When Co2PtPd (Pmmm) is calculated with SevenNet-0 (machine-learned potential) (remark: without LO-TO splitting), the maximum zone-center phonon frequency (no LO-TO splitting) is 180 cm-1. We ran PET-OMat-S (machine-learned potential) on NiCuAl (P3m1) (remark: without LO-TO splitting) and found that its maximum zone-center phonon frequency (no LO-TO splitting) is 337 cm-1. When Ti2TaMo3 (Cmmm) is calculated with PET-OMAD-S (machine-learned potential) (remark: without LO-TO splitting), the maximum zone-center phonon frequency (no LO-TO splitting) is 235 cm-1. When ordered Ga0.2Al0.8P (R3m) is calculated with PET-OMAD-S (machine-learned potential) (remark: without LO-TO splitting), the maximum zone-center phonon frequency (no LO-TO splitting) is 466 cm-1.